Q: What does HSE06 give for Tl₂NpO₂F₄ (space group C2/m)?
A: The maximum magnitude of the atomic-sphere moment μ(Np) is 0.82 Bohr magnetons.

Task: estimate the HSE06 result for FeV(PO4)2F2 (space group P-1).
Answer: maximum magnitude of the atomic-sphere moment μ(Fe) 4.10 Bohr magnetons